## AgSbO3 in F-43m, (110) surface
r²SCAN results
surface energy: 1.34 J/m²

## hexagonal Ti$_2$TaO$_2$N in P$\bar{6}$m2, hexagonal, (11$\bar{2}$0) surface plane
r²SCAN results
surface energy: 2.07 J/m²

## MgAlTaWN4 in Pmn21, (010) surface
r²SCAN results
surface energy: 2.48 J/m²

## monoclinic YZr$_{11}$N$_{16}$ in Pm, monoclinic, (201) surface plane
r²SCAN results
surface energy: 1.73 J/m²

## monoclinic Zr$_5$Pd$_5$Cu$_2$Au$_8$ in P2/c, monoclinic, (20$\bar{1}$) surface plane
r²SCAN results
surface energy: 1.53 J/m²

## tetragonal LaIr$_2$Si$_2$ in I4/mmm, tetragonal, (104) surface plane
r²SCAN results
surface energy: 1.61 J/m²

## orthorhombic Pa$_3$O in Immm, orthorhombic, (121) surface plane
r²SCAN results
surface energy: 1.53 J/m²

## orthorhombic RuBi$_2$ in Pnnm, orthorhombic, (010) surface plane
r2SCAN+rVV10 results
surface energy: 1.17 J/m²